First-principles data

TASK run on a Si dangling bond (backed by three C) with N in place of the Si near the interface of nitrided SiO2 on the polar faces of 4H-SiC, 0.7 Å into the 4H-SiC from interface 1, the Si face, (0001), of 4H-SiC against nitrided SiO2 (remark: one site in one model; shallow levels aren't counted) finished: thermodynamically stable charge state with E_F at the 4H-SiC valence band maximum = 1 e, q(E_F = E_C), 4H-SiC = -2 e